With PBEsol, we obtain for MnIrCoSn (space group F-43m, cubic) (+1% axial strain in the [110] direction) a density of states within about 0.2 eV of the Fermi energy of 0.273 states/eV per atom, a mean Fermi velocity ⟨vF⟩ of 6.003 10⁵ m/s, a DOS spin polarization near EF of 87.69 %, a maximum site-projected spin moment of 3.410 μB, an elastic strain energy of 0.796 meV/atom and a tension-positive uniaxial stress of 1.882 GPa.
With HSE06, we obtain for SnSbSe2 (space group P2_1/m, monoclinic) a density of states within about 0.2 eV of the Fermi energy of 0.159 states/eV per atom.
Calculations on Sc2IrAgAl4 (space group Amm2, orthorhombic) ((010) in-plane biaxial strain of -1.5%, no out-of-plane cell relaxation) with PBEsol yield a density of states within about 0.2 eV of the Fermi energy of 0.456 states/eV per atom, an elastic strain energy of 6.502 meV/atom and an average of the two in-plane principal stresses (tension taken as positive) of -4.024 GPa.
Calculations on In2Al2NAs3 (space group Amm2) (+4.5% shear strain between [100] and [001]) with SCAN (remark: doubtful: the average over energy may be far from the value at the Fermi level itself, and can even change the other way) yield a density of states within about 0.2 eV of the Fermi energy of 0.111 states/eV per atom.